Q: What does DFT (r2SCAN) give for monoclinic CuBi2CaBa2F14 (space group C2/c, no. 15)?
A: The hole mass (along a) is 49 m_e.